| Compound | Symmetry | System | Functional | Remark | (0/+) thermodynamic transition level above the valence band edge [eV] | (0/+) thermodynamic transition level below the conduction band edge [eV] | (−/0) thermodynamic transition level above the valence band edge [eV] | (−/0) thermodynamic transition level below the conduction band edge [eV] |
|---|---|---|---|---|---|---|---|---|
| tetragonal Rb₃PdH₅ | P4/mbm | Ca_Rb center, site 4h at 0.18 0.68 0.5 | DD-RSH-CAM | further charges may be stable | 4.32 | 1.05 | 4.65 | 0.71 |
| hexagonal cesium cadmium tribromide (CsCdBr₃) | P6₃/mmc | Brᵢ center | r2SCAN+rVV10 with HSE06 band edges | - | 1.29 | 2.83 | 1.83 | 2.29 |